First-principles data

[r²SCAN+rVV10//rev-vdW-DF2] the reaction SiH2Cl2* → SiH2Cl* + Cl* on Co/Si-terminated CoSi(100) precovered with 1.9 (EtCp) per nm², 1.56 nm² cell (remark: the same calculation in rev-vdW-DF2 missed its lab check on clean surfaces' barriers; the barrier may be too high, as the path starts above the reactants' lowest state; the slab's lower magnetic state isn't used; the clean surface's value is doubtful; the clean surface's cell may differ in width): change in apparent activation energy relative to the clean surface, both measured from the gas phase = 0.18 eV
[rev-vdW-DF2] reaction N2H4* → 2 NH2* on Ru(0001) precovered with 1.3 chd per nm², 1.59 nm² cell, chd: 1,3-cyclohexadiene (remark: this method missed its lab check on clean surfaces' barriers; the search may have missed a lower arrangement of the layer; the clean surface's cell may differ in width): change in apparent activation energy relative to the clean surface, both measured from the gas phase = 0.39 eV
[RPBE//rev-vdW-DF2] reaction Rh(hfac)(CO)2* → Rh(hfac)(CO)* + CO* on Rh(211) precovered with 5.6 CO per nm², 1.78 nm² cell, hfac: hexafluoroacetylacetonate (remark: it binds differently on the clean surface): change in apparent activation energy relative to the clean surface, both measured from the gas phase = 2.92 eV
[r²SCAN+rVV10//rev-vdW-DF2] dissociation of adsorbed H2O2 into adsorbed OOH and H on Mo(110) at an EtCp precoverage of 2.3 nm⁻², 1.75 nm² cell (remark: the same calculation in rev-vdW-DF2 missed its lab check on clean surfaces' barriers; only an estimate, as no saddle converged; the clean surface's cell may differ in width; the clean surface's value is doubtful; the top lies below the separated reactants or products): change in apparent activation energy relative to the clean surface, both measured from the gas phase = 0.17 eV
[optB88-vdW//rev-vdW-DF2] the reaction AlH3(N(CH3)3)* → AlH2(N(CH3)3)* + H* on Al-terminated θ-CuAl2(001) precovered with 2.2 Me-amd per nm², 1.83 nm² cell, Me-amd: N,N'-dimethylacetamidinate (remark: the same calculation in rev-vdW-DF2 missed its lab check on clean surfaces' barriers; the layer has a lower arrangement that the search missed; the layer rearranges into a higher form than its reference, and a lower one may exist; the clean surface's cell may differ in width): change in apparent activation energy relative to the clean surface, both measured from the gas phase = 0.79 eV
[r²SCAN+rVV10//rev-vdW-DF2] the reaction Ti(N(CH3)2)4* → Ti(CH3NCH2)(N(CH3)2)3* + H* on Si-terminated C54-TiSi2(111) precovered with 8.8 Si per nm², 1.82 nm² cell (remark: the same calculation in rev-vdW-DF2 missed its lab check on clean surfaces' barriers; the search may have missed a lower arrangement of the layer; the clean surface was searched harder than the layer; it binds differently on the clean surface): change in apparent activation energy relative to the clean surface, both measured from the gas phase = 0.00 eV
[rev-vdW-DF2] reaction TiCpCl3* → Ti(cyclo[CCHCHCHCH])Cl3* + H* on Al-terminated Al3Ti(110) precovered with 8.6 Cl per nm², 1.4 nm² cell (remark: this method missed its lab check on clean surfaces' barriers; the surface itself rearranges; the layer rearranges into a higher form than its reference, and a lower one may exist; may include a further rebuilding of the surface; the layer is metastable; it binds differently on the clean surface): change in apparent activation energy relative to the clean surface, both measured from the gas phase = 1.44 eV
[RPBE//rev-vdW-DF2] Al(CH3)3(ads) → Al(CH3)2(ads) + CH3(ads) on RhAl(110) (Al/Rh termination, Al precoverage 15.8 nm⁻²), 1.01 nm² cell (remark: the surface itself rearranges; the clean surface's value is doubtful): change in apparent activation energy relative to the clean surface, both measured from the gas phase = 0.16 eV
[r²SCAN+rVV10//rev-vdW-DF2] the reaction RuCl4* + H* → RuCl3* + HCl* on Ru/Si-terminated CsCl-type RuSi(110) precovered with 12.3 H per nm², 0.97 nm² cell (remark: the same calculation in rev-vdW-DF2 missed its lab check on clean surfaces' barriers; the clean surface's value is doubtful): change in apparent activation energy relative to the clean surface, both measured from the gas phase = 2.06 eV
[rev-vdW-DF2] Si2H6* → SiH3SiH2* + H* on a NiSi(111) slab (Ni/Si-terminated) with a preadsorbed Cp coverage of 1.9 nm⁻², 1.54 nm² cell (remark: this method missed its lab check on clean surfaces' barriers; getting through the layer probably has a higher barrier; it binds differently on the clean surface; the clean surface's cell may differ in width; the clean surface's value is doubtful): change in apparent activation energy relative to the clean surface, both measured from the gas phase = 0.14 eV
[RPBE//rev-vdW-DF2] splitting of surface-bound SiH3Cl into adsorbed SiH2Cl and one hydrogen adatom on the silicon-terminated (10-12) face of TaSi2 precovered with 6.5 iodine atoms per square nanometer, 1.53 nm² cell (remark: the barrier may be far too high, as the path may not begin at the reactant's lowest pose; the surface itself rearranges; the layer rearranges into a higher form than its reference, and a lower one may exist; the search may have missed a lower arrangement of the layer; getting through the layer probably has a higher barrier; it binds differently on the clean surface): change in apparent activation energy relative to the clean surface, both measured from the gas phase = 2.10 eV
[optB88-vdW//rev-vdW-DF2] the reaction Ru(C6H6)(chd)* → Ru(cyclo[CCHCHCHCHCH])(chd)* + H* on Al-terminated RuAl(100) precovered with 1.9 CH3CH(CH2)CH3 per nm², 1.61 nm² cell, chd: 1,3-cyclohexadiene (remark: the same calculation in rev-vdW-DF2 missed its lab check on clean surfaces' barriers; the barrier may be too low, as DFT didn't follow the whole path; it binds differently on the clean surface): change in apparent activation energy relative to the clean surface, both measured from the gas phase = -0.40 eV
[rev-vdW-DF2] reaction Al(CH3CH(CH2)CH3)3* → Al(CH3CH(CH2)CH3)2* + CH3CH(CH2)CH3* on Al/Ni-terminated NiAl(110) precovered with 1.8 CH3CH(CH2)CH3 per nm², 1.64 nm² cell (remark: this method missed its lab check on clean surfaces' barriers; the clean surface's value is doubtful): change in apparent activation energy relative to the clean surface, both measured from the gas phase = -0.08 eV
[r²SCAN+rVV10//rev-vdW-DF2] the reaction MoF5* + H* → MoF4* + HF* on Si-terminated Mo3Si(110) precovered with 14.8 H per nm², 1.35 nm² cell (remark: the same calculation in rev-vdW-DF2 missed its lab check on clean surfaces' barriers; the layer rearranges into a higher form than its reference, and a lower one may exist; only an estimate, as no saddle converged): change in apparent activation energy relative to the clean surface, both measured from the gas phase = 0.65 eV
[optB88-vdW//rev-vdW-DF2] the reaction HCl* → Cl* + H* on Si-terminated PtSi(011) (axes b < a < c) precovered with 7.6 Pt per nm², 1.58 nm² cell (remark: the same calculation in rev-vdW-DF2 missed its lab check on clean surfaces' barriers; the layer has a lower arrangement that the search missed; the saddle has no imaginary mode on a rigid slab; it binds differently on the clean surface): change in apparent activation energy relative to the clean surface, both measured from the gas phase = -0.29 eV
[rev-vdW-DF2] reaction Ir(MeCp)(cod)* + O* → Ir(MeCp)* + cyclo[CH(O)CH2CH2CHCHCH2CH2CH]* on Ir(111) precovered with 5.0 O per nm², 1.61 nm² cell, cod: 1,5-cyclooctadiene (remark: this method missed its lab check on clean surfaces' barriers; the clean surface's value is doubtful; DFT didn't follow the whole path; the clean surface's cell may differ in width): change in apparent activation energy relative to the clean surface, both measured from the gas phase = 0.57 eV
[rev-vdW-DF2] SiHCl3* → SiHCl2* + Cl* on O-precovered, Si-terminated tetragonal MoSi2(112) (12.1 O/nm²), 1.24 nm² cell (remark: this method missed its lab check on clean surfaces' barriers; the layer has a lower arrangement that the search missed; the surface itself rearranges; may include a further rebuilding of the surface; the barrier may be too low, as DFT didn't follow the whole path; it binds differently on the clean surface): change in apparent activation energy relative to the clean surface, both measured from the gas phase = 0.60 eV
[r²SCAN+rVV10//rev-vdW-DF2] the reaction AlCl3* → AlCl2* + Cl* on Al/Co-terminated CoAl(110) precovered with 6.6 Cl per nm², 0.91 nm² cell (remark: the same calculation in rev-vdW-DF2 missed its lab check on clean surfaces' barriers; the saddle has no imaginary mode on a rigid slab; the energy of spin polarization is rev-vdW-DF2's; the layer rearranges into a higher form than its reference, and a lower one may exist; the slab's lower magnetic state isn't used): change in apparent activation energy relative to the clean surface, both measured from the gas phase = 1.63 eV
[RPBE//rev-vdW-DF2] reaction Al(C2H5)3* → Al(C2H5)2* + C2H5* on Al/Sc-terminated Al3Sc(111) precovered with 2.5 Me-amd per nm², 2.03 nm² cell, Me-amd: N,N'-dimethylacetamidinate (remark: the layer rearranges into a higher form than its reference, and a lower one may exist; the clean surface's cell may differ in width): change in apparent activation energy relative to the clean surface, both measured from the gas phase = 1.48 eV
[r²SCAN+rVV10//rev-vdW-DF2] reaction H2* → 2 H* on Ni-terminated δ-Ni2Si(100) (axes b < a < c) precovered with 13.4 Si per nm², 1.05 nm² cell (remark: the same calculation in rev-vdW-DF2 missed its lab check on clean surfaces' barriers; it binds differently on the clean surface): change in apparent activation energy relative to the clean surface, both measured from the gas phase = 0.90 eV
[r²SCAN+rVV10//rev-vdW-DF2] reaction Al(CH3)2Cl* → Al(CH3)Cl* + CH3* on Al-terminated Al3Ta(110) whose surface already holds 8.6 CH3O per nm², 1.4 nm² cell (remark: the same calculation in rev-vdW-DF2 missed its lab check on clean surfaces' barriers; the layer has a lower arrangement that the search missed; the surface itself rearranges; the layer rearranges into a higher form than its reference, and a lower one may exist; the clean surface was searched harder than the layer; it binds differently on the clean surface; the clean surface's value is doubtful): change in apparent activation energy relative to the clean surface, both measured from the gas phase = 2.45 eV
[rev-vdW-DF2] reaction SiH2Cl2* → SiHCl2* + H* on Si-terminated NbSi2(10-12) precovered with 3.9 N(CH3)2 per nm², 1.53 nm² cell (remark: this method missed its lab check on clean surfaces' barriers; the surface itself rearranges; the layer rearranges into a higher form than its reference, and a lower one may exist; getting through the layer probably has a higher barrier; it binds differently on the clean surface): change in apparent activation energy relative to the clean surface, both measured from the gas phase = 0.69 eV
[rev-vdW-DF2] reaction Si2H6* + Cl* → SiH3SiH2* + HCl* on Si-terminated IrSi(011) (axes b < a < c) precovered with 8.9 Cl per nm², 1.57 nm² cell (remark: this method missed its lab check on clean surfaces' barriers; it binds differently on the clean surface): change in apparent activation energy relative to the clean surface, both measured from the gas phase = 1.28 eV
[optB88-vdW//rev-vdW-DF2] reaction cyclo[CCCHCHCHCH]* → cyclo[CCCCHCHCH]* + H* on Si-terminated tetragonal WSi2(112) precovered with 14.5 Si per nm², 1.24 nm² cell (remark: the same calculation in rev-vdW-DF2 missed its lab check on clean surfaces' barriers; the barrier may be far too high, as the path may not begin at the reactant's lowest pose; the surface itself rearranges; the search may have missed a lower arrangement of the layer): change in apparent activation energy relative to the clean surface, both measured from the gas phase = -0.21 eV